Simulation summary

| compound | symmetry | system | functional | remark | result |
|---|---|---|---|---|---|
| hexagonal ruthenium metal | P6$_3$/mmc, hexagonal | uniaxial tension along [0001] superimposed on a constant hydrostatic tensile stress of 2 GPa, other stress components relaxed, stress and strain relative to the hydrostatic state | DFT (r2SCAN) | past the first instability in r2SCAN | enthalpy change ΔH at a tensile strain of 22.5% 697.9 meV atom⁻¹ |
| cubic cobalt disilicide | Fm$\bar{3}$m, cubic | CaF2-type, uniaxial tensile stress along [111] superimposed on a fixed hydrostatic pressure of 8 GPa, other stresses relaxed, stress and strain measured from the pressurized state | DFT (r2SCAN) | - | enthalpy change ΔH at a tensile strain of 1% 1.0 meV atom⁻¹; enthalpy change ΔH at a tensile strain of 2.5% 6.1 meV atom⁻¹; enthalpy change ΔH at a tensile strain of 5% 23.1 meV atom⁻¹; enthalpy change ΔH at a tensile strain of 7.5% 47.5 meV atom⁻¹; enthalpy change ΔH at a tensile strain of 8.8% 61.1 meV atom⁻¹; enthalpy change ΔH at a tensile strain of 9.4% 68.2 meV atom⁻¹ |
| cubic metallic rhodium | Fm$\bar{3}$m, cubic | uniaxial tension along [100] superimposed on a constant hydrostatic tensile stress of 2 GPa, other stress components relaxed, stress and strain relative to the hydrostatic state | DFT (r2SCAN) | run without spin, though a magnetic state lies lower at the highest stress | enthalpy change ΔH at a tensile strain of 1% 1.4 meV atom⁻¹; enthalpy change ΔH at a tensile strain of 2.5% 8.4 meV atom⁻¹; enthalpy change ΔH at a tensile strain of 5% 32.4 meV atom⁻¹; enthalpy change ΔH at a tensile strain of 7.5% 69.8 meV atom⁻¹; enthalpy change ΔH at a tensile strain of 10% 118.3 meV atom⁻¹ |
| tetragonal tungsten silicide | I4/mmm, tetragonal | C11b structure, (110)[1$\bar{1}$1] shear at a constant hydrostatic pressure of 4 GPa, other stress components relaxed, stress and strain relative to the hydrostatic state | DFT (r2SCAN) | - | enthalpy change on shearing to 21% strain at constant pressure 325.0 meV atom⁻¹; enthalpy change on shearing to 24.5% strain at constant pressure 415.8 meV atom⁻¹; enthalpy change on shearing to 28% strain at constant pressure 505.9 meV atom⁻¹ |
| hexagonal tantalum mononitride | P$\bar{6}$m2, hexagonal | WC prototype, tensile loading in the [0001] direction at a fixed negative pressure of magnitude 2 GPa, other stresses relaxed, stress and strain referenced to the hydrostatic state | DFT (r2SCAN) | - | enthalpy change ΔH at a tensile strain of 15% 476.6 meV atom⁻¹ |
| cubic copper | Fm$\bar{3}$m, cubic | uniaxial tension along [111] superimposed on a constant hydrostatic tensile stress of 2 GPa, other stress components relaxed, stress and strain relative to the hydrostatic state | DFT (r2SCAN) | - | enthalpy change ΔH at a tensile strain of 1% 0.8 meV atom⁻¹; enthalpy change ΔH at a tensile strain of 2.5% 4.7 meV atom⁻¹; enthalpy change ΔH at a tensile strain of 5% 18.0 meV atom⁻¹; enthalpy change ΔH at a tensile strain of 7.5% 38.5 meV atom⁻¹; enthalpy change ΔH at a tensile strain of 10% 64.5 meV atom⁻¹ |
| C | Fd-3m | under a constant hydrostatic tension of 2 GPa, in tension along [111], other stresses relaxed, stress and strain counted from the hydrostatic state | DFT (r2SCAN) | - | enthalpy change ΔH at a tensile strain of 1% 2.1 meV atom⁻¹; enthalpy change ΔH at a tensile strain of 2.5% 12.6 meV atom⁻¹; enthalpy change ΔH at a tensile strain of 5% 47.4 meV atom⁻¹; enthalpy change ΔH at a tensile strain of 7.5% 99.9 meV atom⁻¹; enthalpy change ΔH at a tensile strain of 10% 165.0 meV atom⁻¹; enthalpy change ΔH at a tensile strain of 12.5% 237.2 meV atom⁻¹ |
| tetragonal moly disilicide | I4/mmm, tetragonal | C11b structure, (110)[1$\bar{1}$1] shear superimposed on a constant hydrostatic tensile stress of 2 GPa, other stress components relaxed, stress and strain relative to the hydrostatic state | DFT (r2SCAN) | - | enthalpy change on shearing to 21% strain at constant pressure 305.3 meV atom⁻¹; enthalpy change on shearing to 24.5% strain at constant pressure 393.1 meV atom⁻¹; enthalpy change on shearing to 28% strain at constant pressure 481.6 meV atom⁻¹; enthalpy change on shearing to 31.5% strain at constant pressure 565.3 meV atom⁻¹ |